When monoclinic NiAlTeO₆ [Pc, no. 7] is calculated with r²SCAN+U, the maximum longitudinal piezoelectric constant e33 is 0.36 C m⁻², the maximum longitudinal piezoelectric coefficient d33 is 2.4 pC/N, the maximum shear piezoelectric coefficient is 4.4 pC/N, the hydrostatic piezoelectric coefficient dh is 1.3 pC/N and the maximum e31,f is 0.55 C m⁻².

When V3MoO6 [R32] is calculated with r²SCAN+U+rVV10, the maximum longitudinal piezoelectric constant e33 is 0.02 C m⁻², the maximum longitudinal piezoelectric coefficient d33 is 0.054 pC/N, the maximum shear piezoelectric coefficient is 0.8 pC/N, the hydrostatic piezoelectric coefficient dh is 0.0 pC/N and the maximum e31,f is 0.10 C m⁻².